Simulation summary

crystal  space group  measured  method  result
C20H15ClN2O  P-1  -  r2SCAN+rVV10 shifted to the HSE06 gap  refractive index at long wavelengths 1.94; electronic permittivity 3.78; refractive index at 589 nm 2.11; birefringence at long wavelengths 0.461; birefringence at 589 nm 0.616; onset of direct absorption at 1 per μm 2.42 eV
Sr4TeS3  R-3m  -  r2SCAN+rVV10 shifted to the HSE06 gap  refractive index at long wavelengths 2.17; electronic permittivity 4.72; refractive index at 589 nm 2.29; birefringence at long wavelengths 0.007; birefringence at 589 nm 0.003; onset of direct absorption at 1 per μm 2.91 eV
C20H24Cl2N8Ru  I4  -  r2SCAN+rVV10 shifted to the HSE06 gap  refractive index at long wavelengths 1.88; electronic permittivity 3.52; refractive index at 589 nm 2.00; birefringence at long wavelengths 0.216; birefringence at 589 nm 0.346; Abbe number 5.6
Hg2Te2O7  C2/c  -  r2SCAN shifted to the HSE06 gap  refractive index at long wavelengths 2.21; electronic permittivity 4.87; refractive index at 589 nm 2.30; birefringence at long wavelengths 0.126; birefringence at 589 nm 0.140; Abbe number 16
K2Ca(SO4)2·H2O  P21/m  size of the birefringence = 0.017 (syngenite)  r2SCAN shifted to the HSE06 gap  refractive index at long wavelengths 1.55; electronic permittivity 2.41; refractive index at 589 nm 1.56; birefringence at long wavelengths 0.011; birefringence at 589 nm 0.011; Abbe number 84
BaCaVF7  P21/c  -  r2SCAN+U shifted to the HSE06 gap  refractive index at long wavelengths 1.52; electronic permittivity 2.31; refractive index at 589 nm 1.53; birefringence at long wavelengths 0.015; birefringence at 589 nm 0.016; Abbe number 82
AgBiF4  P4/mmm  -  r2SCAN shifted to the HSE06 gap  refractive index at long wavelengths 1.75; electronic permittivity 3.06; refractive index at 589 nm 1.77; birefringence at long wavelengths 0.006; birefringence at 589 nm 0.005; Abbe number 42
Rb2KCaF5  P4/mmm  -  r2SCAN shifted to the HSE06 gap  refractive index at long wavelengths 1.41; electronic permittivity 1.98; refractive index at 589 nm 1.41; birefringence at long wavelengths 0.002; birefringence at 589 nm 0.002; Abbe number 93
C26H48N2O4  P-1  -  r2SCAN+rVV10 shifted to the HSE06 gap  refractive index at long wavelengths 1.60; electronic permittivity 2.55; refractive index at 589 nm 1.61; birefringence at long wavelengths 0.114; birefringence at 589 nm 0.124; Abbe number 54
HfTe4Cl6  P-1  -  r2SCAN+rVV10 shifted to the HSE06 gap  refractive index at long wavelengths 2.61; electronic permittivity 6.79; refractive index at 589 nm 1.47; birefringence at long wavelengths 0.890; birefringence at 589 nm 1.289; onset of direct absorption at 1 per μm 1.44 eV
Na2Mg2NiH6  Pnma  -  r2SCAN shifted to the HSE06 gap  refractive index at long wavelengths 2.10; electronic permittivity 4.40; refractive index at 589 nm 2.27; birefringence at long wavelengths 0.225; birefringence at 589 nm 0.337; onset of direct absorption at 1 per μm 2.92 eV
Cs2NaRh3F12  R-3m  -  r2SCAN shifted to the HSE06 gap  refractive index at long wavelengths 1.67; electronic permittivity 2.80; refractive index at 589 nm 1.72; birefringence at long wavelengths 0.058; birefringence at 589 nm 0.089; Abbe number 19
Rb2Hg2IrO6  P-1  -  r2SCAN shifted to the HSE06 gap  refractive index at long wavelengths 2.32; electronic permittivity 5.40; refractive index at 589 nm 3.01; birefringence at long wavelengths 0.610; birefringence at 589 nm 1.542; onset of direct absorption at 1 per μm 1.97 eV
PdRhF6  P21/c  -  r2SCAN shifted to the HSE06 gap  refractive index at long wavelengths 2.58; electronic permittivity 6.66; refractive index at 589 nm 3.24; birefringence at long wavelengths 0.588; birefringence at 589 nm 1.652; onset of direct absorption at 1 per μm 1.69 eV
CsBe2SbBr8  R-3  -  r2SCAN shifted to the HSE06 gap + spin-orbit coupling  refractive index at long wavelengths 2.09; electronic permittivity 4.35; refractive index at 589 nm 2.21; birefringence at long wavelengths 0.021; birefringence at 589 nm 0.030; Abbe number 10
Li3Ni3FeO8  P-1  -  r2SCAN+U shifted to the HSE06 gap  refractive index at long wavelengths 2.42; electronic permittivity 5.86; refractive index at 589 nm 2.71; birefringence at long wavelengths 0.386; birefringence at 589 nm 0.527; onset of direct absorption at 1 per μm 2.38 eV
CoIn2O4  Fd-3m  -  r2SCAN+U shifted to the HSE06 gap  refractive index at long wavelengths 1.98; electronic permittivity 3.90; refractive index at 589 nm 2.03; onset of direct absorption at 1 per μm 3.26 eV; computed onset above band gap 0.83 eV; onset of direct absorption at 10 per μm 4.30 eV
Ba3ZrSn2O9  P-3m1  -  r2SCAN shifted to the HSE06 gap  refractive index at long wavelengths 1.99; electronic permittivity 3.97; refractive index at 589 nm 2.03; birefringence at long wavelengths 0.001; birefringence at 589 nm 0.002; Abbe number 40
NH4ZrSnF7  Pmna  -  r2SCAN shifted to the HSE06 gap  refractive index at long wavelengths 1.62; electronic permittivity 2.64; refractive index at 589 nm 1.65; birefringence at long wavelengths 0.015; birefringence at 589 nm 0.016; Abbe number 40
YIn3Se4  R-3m  -  r2SCAN+rVV10 shifted to the HSE06 gap  refractive index at long wavelengths 3.35; electronic permittivity 11.3; refractive index at 589 nm 3.40; birefringence at long wavelengths 0.404; birefringence at 589 nm 0.734; onset of direct absorption at 1 per μm 1.13 eV
PrGeBO5  P31  -  r2SCAN shifted to the HSE06 gap  refractive index at long wavelengths 1.80; electronic permittivity 3.24; refractive index at 589 nm 1.82; birefringence at long wavelengths 0.042; birefringence at 589 nm 0.044; Abbe number 57
TlNpSbO6  Imma  -  r2SCAN shifted to the HSE06 gap  refractive index at long wavelengths 2.06; electronic permittivity 4.25; refractive index at 589 nm 2.14; birefringence at long wavelengths 0.032; birefringence at 589 nm 0.048; Abbe number 19
AgNpBr5  C2/c  -  r2SCAN+rVV10 shifted to the HSE06 gap  refractive index at long wavelengths 2.03; electronic permittivity 4.11; refractive index at 589 nm 2.16; birefringence at long wavelengths 0.083; birefringence at 589 nm 0.120; onset of direct absorption at 1 per μm 2.48 eV
NiCoO3  P-1  -  r2SCAN+U shifted to the HSE06 gap  refractive index at long wavelengths 2.98; electronic permittivity 8.90; refractive index at 589 nm 4.14; birefringence at long wavelengths 0.343; birefringence at 589 nm 1.217; onset of direct absorption at 1 per μm 2.09 eV